Computed values

[r2SCAN] BiIn2Pd8 in C2/m, monoclinic: modulus of the bismuth nuclear quadrupole coupling e²Qq/h = 224 MHz, highest nuclear quadrupole resonance frequency of bismuth = 37.1 MHz
[r2SCAN] AlAu4MgSc2 in R-3m, rhombohedral: modulus of the magnesium nuclear quadrupole coupling e²Qq/h = 1.92 MHz, highest nuclear quadrupole resonance frequency of magnesium = 0.576 MHz, electric field gradient (EFG) V_zz at aluminum nuclei = -0.28 ×10²¹ V/m², EFG asymmetry parameter η at the Al site = 0.00, modulus of the aluminum nuclear quadrupole coupling e²Qq/h = 1.00 MHz, highest nuclear quadrupole resonance frequency of aluminum = 0.301 MHz
[r2SCAN] InIrTi2 in P4/mmm, tetragonal: modulus of the indium nuclear quadrupole coupling e²Qq/h = 202 MHz, highest nuclear quadrupole resonance frequency of indium = 33.6 MHz
[r2SCAN+rVV10] C19H12ClN5O2S in P-1, triclinic: modulus of the chlorine nuclear quadrupole coupling e²Qq/h = 68.7 MHz, highest nuclear quadrupole resonance frequency of chlorine = 34.4 MHz
[r2SCAN] La3OS2 in P-3m1: modulus of the sulfur nuclear quadrupole coupling e²Qq/h = 1.45 MHz, highest nuclear quadrupole resonance frequency of sulfur = 0.725 MHz
[r2SCAN] Sr2Au3In4Bi in P-4m2: modulus of the bismuth nuclear quadrupole coupling e²Qq/h = 373 MHz, highest nuclear quadrupole resonance frequency of bismuth = 62.2 MHz
[r2SCAN+rVV10] CsTlS2H2 in I4/m, tetragonal: modulus of the sulfur nuclear quadrupole coupling e²Qq/h = 27.3 MHz, highest nuclear quadrupole resonance frequency of sulfur = 13.7 MHz
[r2SCAN] CaCuTiP3O12 in R3c, rhombohedral: modulus of the copper nuclear quadrupole coupling e²Qq/h = 5.08 MHz, highest nuclear quadrupole resonance frequency of copper = 2.54 MHz, electric field gradient (EFG) V_zz at titanium nuclei = -0.195 ×10²¹ V/m², EFG asymmetry parameter η at the Ti site = 0.00, modulus of the titanium nuclear quadrupole coupling e²Qq/h = 1.17 MHz, highest nuclear quadrupole resonance frequency of titanium = 0.250 MHz